DFT results

crystal; space group; functional; density [g/cm^3]; cohesive energy of the solid [eV/atom]; DOS(EF) [per eV per atom]
W3Re2Si3C; P63/mcm; r²SCAN; 14.43; 6.78; 0.648